Simulation summary

Calculations on La₂MoSiO₈ (P2₁/c, No. 14) (at a temperature of 600 K) with r2SCAN yield a phonon thermal conductivity in the a direction inside one 100 nm grain of 1.1 W m-1 K-1, a lattice thermal conductivity along the b axis within a single 100 nm grain of 1.1 W m-1 K-1 and a c-axis κph within one 100 nm crystallite of 1.3 W m-1 K-1.